Simulation summary

formula & space group & system & functional & remark & result \\
\hline
reaction Hf(NH3)CpCl* → HfCpCl* + NH3* on Hf/N-terminated HfN(100) & - & - & harmonic transition-state theory on RPBE//rev-vdW-DF2 & - & log10 of the forward rate constant in s⁻¹ at 200 °C 10.2; log10 of the forward rate constant in s⁻¹ at 300 °C 10.6; log10 of the forward rate constant in s⁻¹ at 400 °C 11.0; log10 of the reverse rate coefficient in s⁻¹ per surface site at 300 °C, for unit coverages of the reacting species 3.6 \\
a shorted capacitor of polar (Pca21) Hf0.5Zr0.5O2 (111) between Rh(111) electrodes & - & 6 cation planes thick, ordered alloy, fcc Rh strained to fit the film, abrupt single-domain model, polarization counted from cubic fluorite, with 1/2 F added for each outermost cation at its top interface & RPBE on r2SCAN+rVV10 geometries & not checked against measurements; rough, as the potential in the film isn't linear; such voltages were far off in lab checks, mostly with the wrong sign & built-in potential difference at zero D field (electron SBH, top minus bottom) 0.06 V \\
bare θ-TaN(0001), ending in Ta & - & N atom (in C4H12NSi; bonded to 2 C and Si, and to Ta of the surface) of reacted SiMe2(NMe2)2 (split into C4H12NSi (on Ta) and C2H6N (on Ta)), coverage 1.12 per nm² & RPBE ΔSCF on r2SCAN+rVV10 geometries & its lab check passed, but had no case like this; the surface is metastable, as it has a lower form; other products may be lower & binding energy of the N 1s photoemission line (zero at the Fermi level, calibrated using one measured line) 399.07 eV; XPS chemical shift of N 1s from the substrate component 1.05 eV \\
aqueous [Sn(C2H4NO2)(OH)5]²⁻ & - & octahedral, singlet, ligand bound by 1 amine N; ligand, in any protonation state: glycinate & ωB97M-V/SMD//B3LYP-D4 with 12 explicit outer waters & - & net IAO charge on the outer-sphere waters -0.85 e \\
zirconium disilicide & No. 63 & rearranged defect that replaces one Zr with B & LAK + defect scattering theory & not checked against measurements; less reliable, as a host atom has left its site & direction-averaged residual resistivity per atomic percent in the dilute limit 37.1 μΩ cm per at.% \\
amorphous In-Ga oxide (In:Ga = 2:1) & - & O atom (bonded to 1 In and 2 Ga at 1.85 to 2.26 Å), defect-free, quenched sample 3 & LAK on r2SCAN geometries & such values missed their lab check; a learned potential made the glass & electric quadrupole coupling constant C_Q of the O-17 nucleus 2.83 MHz \\
rutile titanium dioxide & No. 136 & Mo replacing Ti, charge +1, spin 1/2, about Cs symmetry & HSE06 & its structure isn't quite that of the measured centre & integrated spin density summed over all Mo sites 0.79 electrons; integrated spin density summed over all O sites 0.13 electrons; integrated spin density summed over all Ti sites 0.08 electrons \\
hexagonal lanthanum oxide & No. 164 & pair made of Al replacing La and a vacancy on the O sublattice, charge -1, spin 1/2, on the O site with 4 La at a mean 2.39 Å, about Cs symmetry, nucleus: La with 7 O at 2.36 to 2.83 Å, 3.79 Å from the atom with the most spin, mean of 2 alike & r2SCAN on HSE06 geometries & hardly checked against measurements for such a metal; the orbital term is left out, and may be large; the isotropic part lacks core polarization & ¹³⁹La Fermi contact hyperfine coupling -8.28 MHz; b(¹³⁹La) (A∥ = a_iso + 2b) 1.48 MHz \\
wurtzite aluminum nitride & No. 186 & pair made of Ge replacing Al and O replacing N, charge +1, spin 1/2, about Cs symmetry, nucleus: O with 3 Al at 1.83 to 1.84 Å, part of the defect, 2.48 Å from the atom with the most spin & HSE06 & this charge is never the stable one & smallest-magnitude principal value of the ¹⁷O hyperfine tensor -130 MHz; ¹⁷O principal hyperfine coupling constant (middle by magnitude) -130 MHz; oxygen-17 hyperfine interaction tensor eigenvalue farthest from zero -200 MHz; A_iso^core(¹⁷O) 17.3 MHz \\
gaseous Ru(allyl)2(cod) & - & name: bis(allyl)(1,5-cyclooctadiene)ruthenium & G0W0@ωB97X-D3(BJ)//ωB97X-D3(BJ) & not checked against measurements & BE of occupied level 19 (levels counted from the highest, degeneracies grouped) 15.0 eV; BE of occupied level 20 (levels counted from the highest, degeneracies grouped) 15.3 eV; BE of occupied level 21 (levels counted from the highest, degeneracies grouped) 15.6 eV; BE of occupied level 22 (levels counted from the highest, degeneracies grouped) 16.2 eV; BE of occupied level 23 (levels counted from the highest, degeneracies grouped) 16.9 eV; BE of occupied level 24 (levels counted from the highest, degeneracies grouped) 17.7 eV \\
5-layer WS2 with AbA BcB AbA BaB AbA stacking & - & sites lettered from the bottom, anions in capitals & rev-vdW-DF2 & not checked against measurements; this method probably binds layers somewhat too strongly & interlayer binding energy per interface 22.71 meV/Å² \\
the reaction Co(tmeda)Cl2* → Co(CH3N(CH2)CH2CH2N(CH3)CH3)Cl2* + H* on Co/Si-terminated CoSi(100) precovered with 5.1 CH3 per nm² & - & 1.56 nm² cell, tmeda: tetramethylethylenediamine & harmonic transition-state theory on optB88-vdW//rev-vdW-DF2 & the same calculation in rev-vdW-DF2 missed its lab check on clean surfaces' barriers; the barrier may be too low, as DFT didn't follow the whole path; may be too fast, as any rise to the separated fragments isn't counted & log10 of the forward rate constant in s⁻¹ at 200 °C -3.6; log10 of the forward rate constant in s⁻¹ at 300 °C -0.6; log10 of the forward rate constant in s⁻¹ at 400 °C 1.5; log10 of the probability of reaction per impinging gas molecule at 300 °C, provided the layer does not block it -1.7 \\
transition state in the aqueous cleavage of the B-O bond of [BF3-OSiH3]⁻ (a cluster model of borosilicate glass) by OH⁻ & - & 3 further explicit waters, etchant at 1 mol/L, direct path with no adduct; at this point: B-O forms, B-O breaks and H transfer & ωB97M-V/SMD//B3LYP-D4 & continuum solvation is poor at so high a charge & Wiberg index of the scissile B–O bond to the leaving group 0.15; q_IAO(central B) 1.11 e; IAO atomic charge on the departing O atom -1.10 e; B-O Wiberg bond order (forming bond) 0.19 \\
SiCl2F2 on the Si/Ti-terminated (0001) surface of Ti5Si3 & - & - & r2SCAN+rVV10//rev-vdW-DF2 & the same calculation in rev-vdW-DF2 missed its lab check; run without spin, with rev-vdW-DF2's change with spin added; the program warned about an electronic state & E_ad (negative = bound) -2.24 eV; reaction energy of formation from gaseous HF, SiH4, HCl and H2 -6.66 eV \\
wurtzite GaN with 12.5% Mg and 12.5% Sn on the cation sublattice & - & stress-free, one quasi-random Ga36Mg6Sn6N48 cell & r2SCAN & not checked against measurements & kt² 2.8 % \\
OH⁻-induced Si–C bond scission in Si(OH)3–CH3 (low-k OSG cluster model) in aqueous solution & - & 4 further explicit waters, etchant at 1 mol/L, associative path & B3LYP-D4/C-PCM & this method missed its lab check; B3LYP-D4 and ωB97M-V disagree, so the saddle may be misplaced & Gibbs free energy increase at 25 °C between the two points that define the ωB97M-V barrier 165.7 kJ mol⁻¹ \\